## aqueous oxidation of the Si-Si bond of Si(OSiH3)(SiH3)(OH)-SiH3 (a cluster model of silicon with oxygen) by peracetic acid, stepwise oxidation mechanism, 3 additional explicit waters, etchant concentration 1 mol/L
ωB97M-V/SMD//B3LYP-D4 results
remark: this method missed its lab check
in vacuo electronic energy contribution to the free energy of activation at 25 °C: 33.3 kJ/mol
solvation contribution to the Gibbs free energy of activation (implicit solvent, 25 °C): -9.4 kJ/mol
ZPE correction to the activation free energy at 25 °C: 1.7 kJ/mol
thermal enthalpy correction to ΔG‡ (excluding ZPE) at 25 °C: -0.1 kJ/mol
−TΔ‡S (25 °C): 55.9 kJ/mol

## Si–N bond cleavage by aqueous OH⁻ in the silicon nitride cluster model SiF₃-NHSi(OH)₃, microsolvated by 3 extra waters, 1 mol/L etchant, associative route
ωB97M-V/SMD//B3LYP-D4 results
remark: this method missed its lab check; ωB97M-V's Si-N barriers are far below those from measured etch rates
in vacuo electronic energy contribution to the free energy of activation at 25 °C: 56.0 kJ/mol
solvation contribution to the Gibbs free energy of activation (implicit solvent, 25 °C): 6.7 kJ/mol
ZPE correction to the activation free energy at 25 °C: -6.0 kJ/mol
thermal enthalpy correction to ΔG‡ (excluding ZPE) at 25 °C: -6.7 kJ/mol
−TΔ‡S (25 °C): 15.8 kJ/mol

## hydrolytic cleavage of the Si-Si bond of Si(SiH₃)₂(OH)-SiH₃ in liquid water (cluster model for Si), in neat water with 2 additional explicit waters, direct route without adduct formation
ωB97M-V/SMD//B3LYP-D4 results
remark: this method missed its lab check
in vacuo electronic energy contribution to the free energy of activation at 25 °C: 147.7 kJ/mol
solvation contribution to the Gibbs free energy of activation (implicit solvent, 25 °C): -77.4 kJ/mol
ZPE correction to the activation free energy at 25 °C: 1.6 kJ/mol
thermal enthalpy correction to ΔG‡ (excluding ZPE) at 25 °C: -5.6 kJ/mol
−TΔ‡S (25 °C): 53.2 kJ/mol

## H₂PO₄⁻-assisted hydrolysis of the Si–N bond in Si(NHSiH₃)₂(OH)-NHSiH₃ (a silicon nitride cluster model) in aqueous solution, microsolvated by 3 extra waters, 1 mol/L etchant, associative route
ωB97M-V/SMD//B3LYP-D4 results
remark: this method missed its lab check; ωB97M-V's Si-N barriers are far below those from measured etch rates
in vacuo electronic energy contribution to the free energy of activation at 25 °C: -13.7 kJ/mol
solvation contribution to the Gibbs free energy of activation (implicit solvent, 25 °C): 23.6 kJ/mol
ZPE correction to the activation free energy at 25 °C: 9.5 kJ/mol
thermal enthalpy correction to ΔG‡ (excluding ZPE) at 25 °C: -0.5 kJ/mol
−TΔ‡S (25 °C): 57.0 kJ/mol

## silicon nitride wet-etch step in which water, aided by NH₃, cleaves the Si-N bond of the model cluster Si(NH₂)₃-NHSiH₃ in aqueous solution, microsolvated by 3 extra waters, 1 mol/L etchant, associative route
ωB97M-V/SMD//B3LYP-D4 results
remark: this method missed its lab check; ωB97M-V's Si-N barriers are far below those from measured etch rates
in vacuo electronic energy contribution to the free energy of activation at 25 °C: 53.7 kJ/mol
solvation contribution to the Gibbs free energy of activation (implicit solvent, 25 °C): -44.9 kJ/mol
ZPE correction to the activation free energy at 25 °C: 5.4 kJ/mol
thermal enthalpy correction to ΔG‡ (excluding ZPE) at 25 °C: -3.0 kJ/mol
−TΔ‡S (25 °C): 58.8 kJ/mol

## wet-chemical Si-Si bond oxidation by aqueous peracetic acid in a SiH₂(OH)-Si(OH)₃ cluster representing silicon, stepwise oxidation mechanism, 3 additional explicit waters, etchant concentration 1 mol/L
ωB97M-V/SMD//B3LYP-D4 results
remark: this method missed its lab check
in vacuo electronic energy contribution to the free energy of activation at 25 °C: 4.7 kJ/mol
solvation contribution to the Gibbs free energy of activation (implicit solvent, 25 °C): -4.3 kJ/mol
ZPE correction to the activation free energy at 25 °C: 12.8 kJ/mol
thermal enthalpy correction to ΔG‡ (excluding ZPE) at 25 °C: -6.5 kJ/mol
−TΔ‡S (25 °C): 68.3 kJ/mol

## the aqueous oxidation of the Ge-Ge bond of Ge(GeH3)2(OH)-GeH3 (a cluster model of germanium) by H2O2, 3 further explicit waters, etchant at 1 mol/L, one-step oxidation
ωB97M-V/SMD//B3LYP-D4 results
remark: this method missed its lab check; B3LYP-D4 and ωB97M-V disagree, so the saddle may be misplaced; probably too high, as this functional overestimates saddles with a long O-O bond; ωB97M-V's barriers for Ge and SiGe are far above those from measured etch rates
in vacuo electronic energy contribution to the free energy of activation at 25 °C: 37.3 kJ/mol
solvation contribution to the Gibbs free energy of activation (implicit solvent, 25 °C): 67.3 kJ/mol
ZPE correction to the activation free energy at 25 °C: 0.3 kJ/mol
thermal enthalpy correction to ΔG‡ (excluding ZPE) at 25 °C: -0.6 kJ/mol
−TΔ‡S (25 °C): 55.9 kJ/mol

## the aqueous cleavage of the Hf-O bond of Hf(OH)3-OSi(OH)3 (a cluster model of a silicate of Hf) by HCl, 3 further explicit waters, etchant at 1 mol/L, its parts already together, a path on which the metal first binds the new group
ωB97M-V/SMD//B3LYP-D4 results
remark: this method missed its lab check; rough, as its top isn't a saddle; the metal has fewer neighbors than in many solids, so may react far more easily than its film; the metal may hold too few waters; ωB97M-V's barriers on metals are below measured ones; forms with a further bridge, which can be much lower, were left out
in vacuo electronic energy contribution to the free energy of activation at 25 °C: -5.4 kJ/mol
solvation contribution to the Gibbs free energy of activation (implicit solvent, 25 °C): 75.4 kJ/mol
ZPE correction to the activation free energy at 25 °C: 0.8 kJ/mol
thermal enthalpy correction to ΔG‡ (excluding ZPE) at 25 °C: -5.4 kJ/mol
−TΔ‡S (25 °C): 9.8 kJ/mol

## Zr-O bond-breaking step in the wet etch of Zr(OH)₃-OSi(OH)₃ (cluster model of Zr silicate) by aqueous H₂O₂ (O-O bond retained), 3 additional explicit waters, etchant concentration 1 mol/L, via initial coordination of the entering group to the metal
ωB97M-V/SMD//B3LYP-D4 results
remark: this method missed its lab check; the metal has fewer neighbors than in many solids, so may react far more easily than its film; the metal may hold too few waters; ωB97M-V's barriers on metals are below measured ones; forms with a further bridge, which can be much lower, were left out
in vacuo electronic energy contribution to the free energy of activation at 25 °C: 81.8 kJ/mol
solvation contribution to the Gibbs free energy of activation (implicit solvent, 25 °C): -33.0 kJ/mol
ZPE correction to the activation free energy at 25 °C: -4.6 kJ/mol
thermal enthalpy correction to ΔG‡ (excluding ZPE) at 25 °C: -3.0 kJ/mol
−TΔ‡S (25 °C): 4.1 kJ/mol

## HF₂⁻ attack on a Si(OSiH₃)(OH)₂-OSiH₃ cluster representing SiO₂ with Si–O bond rupture in aqueous medium, microsolvated by 3 extra waters, 1 mol/L etchant, associative route
ωB97M-V/SMD//B3LYP-D4 results
remark: this method missed its lab check
in vacuo electronic energy contribution to the free energy of activation at 25 °C: -108.7 kJ/mol
solvation contribution to the Gibbs free energy of activation (implicit solvent, 25 °C): 81.2 kJ/mol
ZPE correction to the activation free energy at 25 °C: 12.1 kJ/mol
thermal enthalpy correction to ΔG‡ (excluding ZPE) at 25 °C: -4.8 kJ/mol
−TΔ‡S (25 °C): 66.8 kJ/mol

## Si-Ge bond oxidation in an aqueous medium with H₂O₂ as the oxidizing agent (SiGe represented by a SiH(GeH₃)₂-GeH₃ cluster), oxidation in a single elementary step, 1 molar etchant, 3 more waters included explicitly
ωB97M-V/SMD//B3LYP-D4 results
remark: this method missed its lab check; ωB97M-V's barriers for Ge and SiGe are far above those from measured etch rates
in vacuo electronic energy contribution to the free energy of activation at 25 °C: 65.8 kJ/mol
solvation contribution to the Gibbs free energy of activation (implicit solvent, 25 °C): 30.4 kJ/mol
ZPE correction to the activation free energy at 25 °C: -3.3 kJ/mol
thermal enthalpy correction to ΔG‡ (excluding ZPE) at 25 °C: -0.3 kJ/mol
−TΔ‡S (25 °C): 53.5 kJ/mol

## the aqueous oxidation of the Si-P bond of SiH2(OH)-PH2 (a cluster model of phosphorus-doped silicon) by HO2⁻, 3 further explicit waters, etchant at 1 mol/L, multistep oxidation
ωB97M-V/SMD//B3LYP-D4 results
remark: this method missed its lab check
in vacuo electronic energy contribution to the free energy of activation at 25 °C: 11.0 kJ/mol
solvation contribution to the Gibbs free energy of activation (implicit solvent, 25 °C): 27.2 kJ/mol
ZPE correction to the activation free energy at 25 °C: 1.1 kJ/mol
thermal enthalpy correction to ΔG‡ (excluding ZPE) at 25 °C: -3.7 kJ/mol
−TΔ‡S (25 °C): 12.2 kJ/mol

## breaking of the W-O bond in a cluster model of WO₃, WO₂(OH)-OWO₂OH, on reaction with H₂SO₄ in the aqueous phase, via initial addition of the incoming ligand to the metal, 1 M etchant as a preformed complex, 3 added explicit waters
ωB97M-V/SMD//B3LYP-D4 results
remark: this method missed its lab check; a lower path may exist; the metal has fewer neighbors than in many solids, so may react far more easily than its film; the metal may hold too few waters; ωB97M-V's barriers on metals are below measured ones; forms with a further bridge, which can be much lower, were left out
in vacuo electronic energy contribution to the free energy of activation at 25 °C: 78.1 kJ/mol
solvation contribution to the Gibbs free energy of activation (implicit solvent, 25 °C): -8.1 kJ/mol
ZPE correction to the activation free energy at 25 °C: -14.7 kJ/mol
thermal enthalpy correction to ΔG‡ (excluding ZPE) at 25 °C: 2.6 kJ/mol
−TΔ‡S (25 °C): -7.9 kJ/mol

## H₃PO₄-induced Si–O bond rupture in aqueous solution for the borosilicate glass model SiF₃-OB(OH)₂, microsolvated by 3 extra waters, 1 mol/L etchant, associative route
ωB97M-V/SMD//B3LYP-D4 results
remark: this method missed its lab check; rough, as its top isn't a saddle
in vacuo electronic energy contribution to the free energy of activation at 25 °C: -127.7 kJ/mol
solvation contribution to the Gibbs free energy of activation (implicit solvent, 25 °C): 92.5 kJ/mol
ZPE correction to the activation free energy at 25 °C: 7.6 kJ/mol
thermal enthalpy correction to ΔG‡ (excluding ZPE) at 25 °C: 0.3 kJ/mol
−TΔ‡S (25 °C): 54.9 kJ/mol

## the aqueous cleavage of the Hf-N bond of Hf(OH)3-NH2 (a cluster model of the oxidised surface of a nitride of Hf) by F⁻, 3 further explicit waters, etchant at 1 mol/L, a path on which the metal first binds the new group
ωB97M-V/SMD//B3LYP-D4 results
remark: this method missed its lab check; the metal has fewer neighbors than in many solids, so may react far more easily than its film; the metal may hold too few waters; ωB97M-V's barriers on metals are below measured ones
in vacuo electronic energy contribution to the free energy of activation at 25 °C: -2.6 kJ/mol
solvation contribution to the Gibbs free energy of activation (implicit solvent, 25 °C): 43.3 kJ/mol
ZPE correction to the activation free energy at 25 °C: 2.0 kJ/mol
thermal enthalpy correction to ΔG‡ (excluding ZPE) at 25 °C: -2.9 kJ/mol
−TΔ‡S (25 °C): 6.1 kJ/mol

## H₃PO₄-mediated water attack that cleaves the Si–O bond of Si(OSiH₃)(CH₃)₂-OSiH₃ (a molecular model of a low-κ organosilicate) in aqueous solution, direct mechanism with no adduct intermediate, 3 additional explicit waters, etchant concentration 1 mol/L
ωB97M-V/SMD//B3LYP-D4 results
remark: this method missed its lab check
in vacuo electronic energy contribution to the free energy of activation at 25 °C: 57.7 kJ/mol
solvation contribution to the Gibbs free energy of activation (implicit solvent, 25 °C): -13.9 kJ/mol
ZPE correction to the activation free energy at 25 °C: 1.2 kJ/mol
thermal enthalpy correction to ΔG‡ (excluding ZPE) at 25 °C: -0.5 kJ/mol
−TΔ‡S (25 °C): 58.3 kJ/mol

## the aqueous cleavage of the Si-N bond of Si(OSi(OH)3)(OH)2-NHSiH3 (a cluster model of nitride with silica on it) by HF with H3O⁺, 3 further explicit waters, etchant at 1 mol/L, its parts already together, associative path
ωB97M-V/SMD//B3LYP-D4 results
remark: this method missed its lab check; ωB97M-V's Si-N barriers are far below those from measured etch rates
in vacuo electronic energy contribution to the free energy of activation at 25 °C: -155.8 kJ/mol
solvation contribution to the Gibbs free energy of activation (implicit solvent, 25 °C): 87.9 kJ/mol
ZPE correction to the activation free energy at 25 °C: 29.6 kJ/mol
thermal enthalpy correction to ΔG‡ (excluding ZPE) at 25 °C: -6.7 kJ/mol
−TΔ‡S (25 °C): 71.6 kJ/mol

## Si–O bond-breaking reaction in aqueous HF₂⁻ etching of strained SiO₂, modeled at Si(OH)₂-O in the ring cluster Si(OH)₂O(SiH₂O)₂, microsolvated by 3 extra waters, 1 mol/L etchant, associative route
ωB97M-V/SMD//B3LYP-D4 results
remark: this method missed its lab check
in vacuo electronic energy contribution to the free energy of activation at 25 °C: -94.5 kJ/mol
solvation contribution to the Gibbs free energy of activation (implicit solvent, 25 °C): 65.0 kJ/mol
ZPE correction to the activation free energy at 25 °C: 11.8 kJ/mol
thermal enthalpy correction to ΔG‡ (excluding ZPE) at 25 °C: -1.0 kJ/mol
−TΔ‡S (25 °C): 57.1 kJ/mol

## Si-H bond oxidation by H₂O₂ in water (SiGe cluster model SiH(GeH₃)₂-H), stepwise oxidation mechanism, 3 additional explicit waters, etchant concentration 1 mol/L
ωB97M-V/SMD//B3LYP-D4 results
remark: this method missed its lab check
in vacuo electronic energy contribution to the free energy of activation at 25 °C: 79.9 kJ/mol
solvation contribution to the Gibbs free energy of activation (implicit solvent, 25 °C): 20.0 kJ/mol
ZPE correction to the activation free energy at 25 °C: -4.3 kJ/mol
thermal enthalpy correction to ΔG‡ (excluding ZPE) at 25 °C: 1.3 kJ/mol
−TΔ‡S (25 °C): 48.6 kJ/mol

## rupture of the silicon–carbon bond of the low-k organosilicate model compound Si(CH₃)₃-CH₃ by the F⁻ anion in an aqueous medium, direct mechanism with no adduct intermediate, 3 additional explicit waters, etchant concentration 1 mol/L
ωB97M-V/SMD//B3LYP-D4 results
remark: this method missed its lab check; B3LYP-D4 and ωB97M-V disagree, so the saddle may be misplaced
in vacuo electronic energy contribution to the free energy of activation at 25 °C: 78.4 kJ/mol
solvation contribution to the Gibbs free energy of activation (implicit solvent, 25 °C): 57.4 kJ/mol
ZPE correction to the activation free energy at 25 °C: 0.1 kJ/mol
thermal enthalpy correction to ΔG‡ (excluding ZPE) at 25 °C: -2.6 kJ/mol
−TΔ‡S (25 °C): 60.3 kJ/mol

## reaction of HF(aq) with the low-k SiOCH model cluster Si(OSiH₃)₂(CH₃)-OSiH₃ that cleaves the Si–O bond, microsolvated by 3 extra waters, 1 mol/L etchant, associative route
ωB97M-V/SMD//B3LYP-D4 results
remark: this method missed its lab check
in vacuo electronic energy contribution to the free energy of activation at 25 °C: 40.2 kJ/mol
solvation contribution to the Gibbs free energy of activation (implicit solvent, 25 °C): -34.7 kJ/mol
ZPE correction to the activation free energy at 25 °C: 5.1 kJ/mol
thermal enthalpy correction to ΔG‡ (excluding ZPE) at 25 °C: -4.3 kJ/mol
−TΔ‡S (25 °C): 65.0 kJ/mol

## silicon–hydrogen bond hydrolysis by liquid water for silicon modeled as a SiH(SiH₃)₂-H cluster, 4 additional explicit water molecules, pure water, associative mechanism
ωB97M-V/SMD//B3LYP-D4 results
remark: this method missed its lab check
in vacuo electronic energy contribution to the free energy of activation at 25 °C: 110.4 kJ/mol
solvation contribution to the Gibbs free energy of activation (implicit solvent, 25 °C): -30.3 kJ/mol
ZPE correction to the activation free energy at 25 °C: -6.2 kJ/mol
thermal enthalpy correction to ΔG‡ (excluding ZPE) at 25 °C: -3.8 kJ/mol
−TΔ‡S (25 °C): 53.8 kJ/mol

## Si-O bond breaking by H2O, with assistance from H₂SO₄, in the water-solvated Si(OH)₃-OSi(OH)₃ cluster model of SiO₂, 1 M pre-complexed etchant, +3 explicit H2O, associative route
ωB97M-V/SMD//B3LYP-D4 results
remark: this method missed its lab check
in vacuo electronic energy contribution to the free energy of activation at 25 °C: -46.7 kJ/mol
solvation contribution to the Gibbs free energy of activation (implicit solvent, 25 °C): 54.4 kJ/mol
ZPE correction to the activation free energy at 25 °C: 3.9 kJ/mol
thermal enthalpy correction to ΔG‡ (excluding ZPE) at 25 °C: -2.6 kJ/mol
−TΔ‡S (25 °C): 61.8 kJ/mol

## aqueous-phase reaction of F⁻ with SiH₂(OH)-SiH₂SiH₃ (Si cluster model) that breaks the Si-Si bond, microsolvated by 3 extra waters, 1 mol/L etchant, associative route
ωB97M-V/SMD//B3LYP-D4 results
remark: this method missed its lab check
in vacuo electronic energy contribution to the free energy of activation at 25 °C: -118.1 kJ/mol
solvation contribution to the Gibbs free energy of activation (implicit solvent, 25 °C): 93.9 kJ/mol
ZPE correction to the activation free energy at 25 °C: 11.5 kJ/mol
thermal enthalpy correction to ΔG‡ (excluding ZPE) at 25 °C: -3.6 kJ/mol
−TΔ‡S (25 °C): 61.5 kJ/mol